DFT results

Crystal	Symmetry	Case	Functional	Remark	Result
Zn2AsI	P3m1	-	MACE-MPA-0+D3(BJ) (machine-learned potential)	-	min. optical phonon freq. at Γ (imag. as negative) 17.50 1/cm
Sc2InGaO6	P-3m1	+0.75% uniaxial strain along [0001]	DFT (PBE)	-	min. optical phonon freq. at Γ (imag. as negative) 60.84 1/cm; one-third of the trace of the high-frequency dielectric tensor 4.795; n_avg (long-wavelength limit, mean over directions) 2.190
CaCl2-type calcium bromide	Pnnm	-1.2% biaxial strain in the (100) plane	vdW-DF-cx	-	min. optical phonon freq. at Γ (imag. as negative) 38.07 1/cm
MgLiBi	F-43m	-	DFT (PBE)	doubtful	min. optical phonon freq. at Γ (imag. as negative) 74.84 1/cm